When interstitial C at the coincidence interface of Al3Sc(111) with Si-terminated 3C-SiC(111) (one solute atom per 1.16 nm², matched at 4:13 surface cells, rotated by 13.9°, SiC strained by 4.1% and 4.1%) is calculated with r2SCAN meta-GGA (remark: not checked against measurements; an idealized interface, with no sites tried inside the SiC), the energy of the solute at its most stable segregation site minus that at an interstitial site in bulk Al₃Sc is -0.76 eV.
We ran r2SCAN meta-GGA on the interfacial boron interstitial in coincidence-matched Al₃Sc(111)/TiN(111) with the TiN slab terminated by Ti (areal solute density 1/0.87 nm⁻², commensurate 1:4 surface cells, θ = 0°, ε(TiN) = -3.4%, -3.4%) (remark: not checked against measurements; an idealized interface, with no sites tried inside the TiN) and found that its energy of the solute at its most stable segregation site minus that at an interstitial site in bulk Al₃Sc is -0.46 eV.
When interstitial O at the Σ11 (113)[1-10] symmetric tilt grain boundary in L12 Al3Sc (one solute atom per 1.11 nm²) is calculated with RPBE (remark: not checked against measurements), the energy of the solute at its most stable segregation site minus that at an interstitial site in bulk Al₃Sc is -0.98 eV.
We ran RPBE+D4 on interstitial O at the coincidence interface of Al3Sc(111) with two sheets of graphene (a single solute atom per 0.87 nm², 3:16 in-plane cell ratio, misoriented by 30°, graphene strained 1.8%/1.8%) (remark: not checked against measurements; an idealized interface, with no sites tried inside the graphene) and found that its energy of the solute at its most stable segregation site minus that at an interstitial site in bulk Al₃Sc is -1.65 eV.
When interstitial O at the coincidence interface of Al3Sc(111) with Ta-terminated WC-type TaN(0001) (most stable interstitial site, one solute atom per 0.87 nm², matched at 1:4 surface cells, rotated by 0°, TaN strained by -1.6% and -1.6%) is calculated with r2SCAN meta-GGA (remark: not checked against measurements; an idealized interface, with no sites tried inside the TaN), the E_seg relative to a bulk Al₃Sc interstitial site (negative = bound) is -0.21 eV.